DFT results

zirconium (101̄1)/barium antimonate (101̄1) interface
functional: r2SCAN+rVV10
shortest distance across: 2.01 Å
interface dipole: -0.294 eV